DFT results

Formula; Symmetry; System; Method; Remark; Formation energy from the elements [eV/atom]; expt.
clausthalite (PbSe); -; -; PET-OMat-S (machine-learned potential); -; -0.57; formation enthalpy = -99.997 kJ/mol
InGa3S6; No. 146; -; GGA-PBE; -; -0.50; -
In3Ga3Se4Te2; Cm; sheet, 1 layer; revPBE+D3(BJ); doubtful: it includes the strain energy of another functional's geometry; -0.32; -
GaInO3; No. 8; -; GGA-PBEsol; doubtful: it includes the strain energy of another functional's geometry; -1.68; -